Within r2SCAN+rVV10, LiBaGaSb2 in I-4m2 is found to have a Vzz at the Li nucleus of -0.063 ×10²¹ V/m², a ηQ(Li) of 0.00, a size of the Li NMR quadrupolar coupling CQ of 0.061 MHz, a highest nuclear quadrupole resonance frequency of lithium of 0.030 MHz, a Vzz at the Ba nucleus of 0.53 ×10²¹ V/m² and a ηQ(Ba) of 0.00.
CaMg30NiO32 in P4/mmm was studied in r2SCAN+U, where its Vzz at the Ca nucleus equals 0.47 ×10²¹ V/m², its ηQ(Ca) equals 0.00, its size of the Ca NMR quadrupolar coupling CQ equals 0.459 MHz, its highest nuclear quadrupole resonance frequency of calcium equals 0.098 MHz, its Vzz at the Ni nucleus equals -5.96 ×10²¹ V/m² and its ηQ(Ni) equals 0.00.